Compound & Symmetry & Case & Functional & E$_{vac}$ − E$_{VBM}$ [eV] \\
\hline
LaNiB3O7 & Cmme & (221) surface, ending in 2 O over B, from the bulk band edges & r2SCAN+U & 6.5 \\
Mn$_2$SnS$_4$ & Cmmm, #65 & (201) slab, Mn$_2$SnS$_4$ termination above Mn$_2$SnS$_4$, from the bulk band edges & hybrid DFT (HSE06) & 6.1 \\
CuC$_4$N$_2$H$_4$Cl$_2$ & C2/m, #12 & (20$\bar{1}$) slab, 2 H termination above 2 C, from the bulk band edges & hybrid DFT (HSE06) & 7.0 \\
Bi2Se3 & C2/m & (40-1) surface, ending in Se over Bi, Se, Bi and Se, from the bulk band edges & r2SCAN+rVV10 & 5.2 \\
Ba$_3$Mn$_2$PtO$_9$ & R$\bar{3}$m, #166 & (01$\bar{1}$2) slab, a half layer of O termination above Ba, from the bulk band edges & hybrid DFT (HSE06) & 5.5 \\
La3NbO7 & Pnma & (110) surface, ending in half a plane of O over O, O, 2 O, 2 O, 2 La, La2Nb2, 2 La, 2 O, 2 O, O, O, 2 O and O, from the bulk band edges & DFT (r2SCAN) & 6.2 \\
Sr$_2$InIrO$_6$ & P2$_1$/c, #14 & (001) slab, 2 O termination above InIr, from the bulk band edges & DFT (r2SCAN) & 4.6 \\
Cu2BeSnSe4 & I-4 & (102) surface, ending in Se over Cu2BeSnSe, from the bulk band edges & hybrid DFT (HSE06) & 5.9 \\
yttrium orthoaluminate & Cmcm, #63 & (100) slab, 2 O termination above Y, from the bulk band edges & hybrid DFT (HSE06) & 6.6 \\
Ca$_5$Se$_4$S & Immm, #71 & (010) slab, Ca$_5$Se$_4$S termination above Ca$_5$Se$_4$S, from the bulk band edges & r2SCAN+rVV10 & 4.9 \\
Na$_2$(NH$_3$)$_2$B$_{12}$H$_{12}$ & P$\bar{3}$m1, #164 & (01$\bar{1}$1) slab, a half layer of H termination above a half layer of H and H$_2$B, from the bulk band edges & r2SCAN+rVV10 & 7.4 \\
PZT 50/50 & I4mm, #107 & (110) slab, ZrTiO$_4$ termination above Pb$_2$O$_2$, from the bulk band edges & hybrid DFT (HSE06) & 5.6 \\